{"formula": "A15 Mo₃Pt", "case": "vanadium-for-molybdenum substitution, 1/24 substitution", "xc": "rev-vdW-DF2", "remark": "doubtful: it includes the strain energy of another functional's geometry", "ΔE_sub [eV]": -0.46}
{"formula": "Sc₄ZrN₄", "sg": "I4/m", "case": "neutral Va_Sc defect, periodic cell with 36 atoms", "xc": "HSE06", "near-Fermi-level density of states (DOS, window half-width ≈ 0.4 eV) [states/eV per atom]": 0.228}
{"formula": "Ru₂ZnO₆(101) surface", "sg": "P4₂/mnm", "case": "t_film = 8.1 Å", "xc": "HSE12s", "remark": "doubtful", "theoretical bandgap energy [eV]": 0.81}
{"formula": "V₁₁Pt", "sg": "Immm", "xc": "PBEsol", "incompressibility [GPa]": 212}
{"formula": "TiPdIn(10-10) surface", "sg": "P-62m", "case": "t_film = 11.0 Å", "xc": "PBEsol", "specific surface energy [J m⁻²]": 1.63}
{"formula": "In₃Al₂N₄As(11-20) surface", "sg": "R3m", "case": "t_film = 5.3 Å", "xc": "HSE06", "theoretical bandgap energy [eV]": 0.99}
{"formula": "Lu2PbCl2", "sg": "R-3m", "xc": "rVV10", "incompressibility [GPa]": 27}
{"formula": "Sr2SeBr2", "sg": "R-3m", "case": "sheet, 1 layer", "xc": "rVV10", "cleavage energy Ecl [J m⁻²]": 0.22}